## Cs7Sn2I8Br3 [P4/mmm]
r²SCAN+rVV10 results
volume: 43.2 Å³/atom

## Rb3CuO2I [Fmmm]
r²SCAN+rVV10 results
density: 4.29 g/cm³
cohesive energy: 3.19 eV/atom

## cubic LiRhO2
r²SCAN+rVV10 results
density: 6.26 g/cm³
energy above competing phases: 9 meV/atom
cohesive energy: 4.73 eV/atom

## Bi2MgTe4 [R-3m]
r²SCAN+rVV10 results
net moment: 0.00 μB/atom

## La2GaAlO6 [R-3]
GGA-PBE results
density: 6.70 g/cm³
energy above competing phases: 23 meV/atom
cohesive energy: 6.28 eV/atom

## cobalt(II) oxide [P6_3/mmc]
r²SCAN+U results
density: 6.42 g/cm³
energy above competing phases: 28 meV/atom
experimental value: CoO (halite, Fm-3m): density 6.45 g/cm³ (calculated from molar volume)

## CsNaS [P4/nmm]
r²SCAN results
electronic permittivity by r2SCAN: 3.61

## Sr3Pd2 [P-3m1]
r²SCAN results
density: 5.11 g/cm³
energy above competing phases: 68 meV/atom
cohesive energy: 3.19 eV/atom
states at Fermi level: 0.40 per eV per atom

## ZrTcS2Br2 [Imm2]
r²SCAN results
density: 5.00 g/cm³
energy above competing phases: 83 meV/atom
cohesive energy: 4.66 eV/atom

## YNi9Si4 [I4/mcm]
r²SCAN results
volume: 12.0 Å³/atom

## Rb2CdO2 [Pbcn]
HSE results
energy of formation: -1.05 eV/atom

## LiTaN2 [P-3m1]
r²SCAN results
energy of formation: -1.13 eV/atom

## TmOCl [P4/nmm]
GGA-PBE results
volume: 19.6 Å³/atom

## ferric titanate [C2/c]
r²SCAN+U results
net moment: 0.00 μB/atom

## RbTlBr3 [C2/m]
r²SCAN+rVV10 results
theoretical band gap: 1.74 eV

## TlNbOBr4 [P4]
HSE results
theoretical least direct gap: 2.52 eV

## H2SiO [I4_1]
r²SCAN+D4 results
density: 1.51 g/cm³
energy above competing phases: 68 meV/atom

## Ra2BaUO6 [P21/c]
GGA-PBEsol results
density: 8.19 g/cm³

## Cs2KInH6 [Fm-3m]
r²SCAN results
volume: 19.2 Å³/atom

## FeCrF6 [R-3]
r²SCAN results
density: 3.83 g/cm³
energy above competing phases: 2 meV/atom
cohesive energy: 4.54 eV/atom

## NpPt15Al4 [P3m1]
r²SCAN results
largest atomic moment: 2.79 μB
size of the spin polarisation at Fermi level: 0.0 %

## Lu4TaNb3O16 [P2]
r²SCAN+rVV10 results
density: 8.35 g/cm³
energy above competing phases: 1 meV/atom
cohesive energy: 7.37 eV/atom

## MnPb8O [C2/m]
r²SCAN results
largest atomic moment: 3.84 μB
magnetisation: 0.00 T
size of the spin polarisation at Fermi level: 0.0 %
lead of parallel spins over the best other order: -118 meV per magnetic atom

## Ca3SnI8 [R-3m]
r²SCAN+rVV10 results
density: 4.30 g/cm³
energy above competing phases: 1 meV/atom
cohesive energy: 3.33 eV/atom